formula; case; theory; remark; result
elementary step C2H4* → 2CH2* on the Ir(100) surface; -; r2SCAN+rVV10//rev-vdW-DF2; the same calculation in rev-vdW-DF2 missed its lab check; "reaction barrier measured from the adsorbed reactant 1.11 eV; Ea,app (from the gas-phase reactant) -0.81 eV"
elementary step CH3OH* → CH2OH* + H* on I-covered Mo(321) with 6.3 preadsorbed I atoms per nm²; periodic surface cell of 1.11 square nanometres; rev-vdW-DF2; "this method missed its lab check on clean surfaces' barriers; the layer rearranges into a higher form than its reference, and a lower one may exist"; "reaction barrier measured from the adsorbed reactant 1.06 eV; reverse reaction barrier with respect to separately adsorbed products 1.07 eV; Ea,app (from the gas-phase reactant) 0.36 eV; transition-state destabilization relative to the clean surface, both energies referenced to the gas (positive = less stable) 0.73 eV"
CCCHC(O)CO(ads) → CCCHC(C)O(ads) + O(ads) on the Rh(100) surface; -; optB88-vdW//rev-vdW-DF2; the same calculation in rev-vdW-DF2 missed its lab check; reaction barrier measured from the adsorbed reactant 1.10 eV
reaction CH3OH* → CH3* + OH* on Ru(0001) precovered with 5.9 CH3 per nm²; periodic surface cell of 1.02 square nanometres; rev-vdW-DF2; this method missed its lab check on clean surfaces' barriers; "reaction barrier measured from the adsorbed reactant 1.62 eV; reverse reaction barrier with respect to separately adsorbed products 2.31 eV; Ea,app (from the gas-phase reactant) 1.16 eV; transition-state destabilization relative to the clean surface, both energies referenced to the gas (positive = less stable) 0.24 eV"